Calculated properties

crystal	space group	system	theory	result
PbMgSi₂O₆	C2/c	temperature: 300	Boltzmann equation in r²SCAN	average κL (r2SCAN, 300 K) 4.54 W/(m·K); r2SCAN BTE phonon thermal conductivity κph in the direction of poorest heat conduction at 300 K 3.48 W/(m·K); max-to-min anisotropy ratio of the phonon thermal conductivity at 300 K from r²SCAN BTE calculations 1.68; mean ratio of phonon line width to phonon frequency at 300 K (DFT-BTE, r2SCAN) 1.70 %; coherence fraction κC/(κP + κC) at 300 K from r2SCAN BTE calculations 10.00 %
SrCuZn₂	R3̄m	-	PBEsol	mass density 5.56 g cm⁻³; density of states at the Fermi level 0.52 per eV per atom
Hf₂Co₇	Fmmm	-	r2SCAN	mass density 11.09 g cm⁻³; energy relative to competing phases 20 meV per atom; cohesive energy 5.29 eV/atom; density of states at the Fermi level 0.90 per eV per atom
Zn₄Be₃Si₃O₁₃	P4̄3n	-	r²SCAN, Reuss's bound at 300 K	BR (300 K, r2SCAN) 139.4 GPa
Ca₃ThTl₂Pb₆	P3̄m1	-	r²SCAN+rVV10	elastic shear modulus 17 GPa; Young's modulus E 46 GPa
ordered Hf₀.₅Zr₀.₅O₂	I4̄m2	-	r2SCAN	elastic shear modulus 45 GPa; Young's modulus E 124 GPa
ZnAl₃SiN₅	Cm	-	r2SCAN	mass density 3.91 g cm⁻³; energy relative to competing phases 69 meV per atom; cohesive energy 5.38 eV/atom
LiAgSb	F-43m	(110) surface	r2SCAN	γ_surf 0.7 J m⁻²
Cu(BF₄)F	P1̄	-	derived from displacements and Berry phases for the dielectric response (r²SCAN+U+rVV10)	lowest polar phonon frequency 133 cm^-1
V₂Mo₂O₁₁	R3̄m	-	r²SCAN+rVV10	mass density 3.80 g cm⁻³; energy relative to competing phases 117 meV per atom; cohesive energy 5.72 eV/atom
MoHS	R3m	-	r2SCAN	compression modulus 45 GPa
calciborite (CaB2O4)	Pccn	-	r2SCAN	elastic shear modulus 59 GPa; Young's modulus E 151 GPa
Cu₄B₉Se₉	P1̄	(111)-oriented surface	r2SCAN	ionisation energy 5.6 eV
MoAs₂Te₂	P6₃/mmc	-	HSE06	computed minimum direct band gap 1.42 eV
CaGa₂Te₂S₂	R3̄m	-	HSE06+D3	total magnetic moment per atom 0.0 Bohr magnetons per atom
VO₂(R)	-	-	Meep, on r²SCAN	wire-grid polarizer extinction ratio at 365 nm 15.2 dB; WGP transmission T (λ = 365 nm) 74 %